{"compound": "Cd/a-ZrO2 interface", "method": "r2SCAN with HSE06 band edges", "remark": "a learned potential made the glass; doubtful", "barrier height Φ_Bp [eV]": 4.11}
{"compound": "Sn3Mo/a-ZrO2 interface", "method": "r2SCAN with HSE06 band edges", "remark": "a learned potential made the glass; doubtful", "barrier height Φ_Bp [eV]": 3.61}
{"compound": "film of a-Er0.5Ta0.5O1.71N0.19 on 4H-SiC", "method": "r2SCAN with hybrid band edges", "remark": "a learned potential made the glass; 4f levels left out", "VBO (4H-SiC relative to Er0.5Ta0.5O1.71N0.19) [eV]": 1.77}
{"compound": "Pt3Ir/a-HfO2 interface", "method": "r2SCAN with HSE06 band edges", "remark": "a learned potential made the glass; doubtful", "barrier height Φ_Bp [eV]": 2.88}